DFT results

When CaYAuTe3 (P21/m) is calculated with r2SCAN+rVV10, the band centre from the valence band top (filled shells, Te 5p) is -2.69 eV.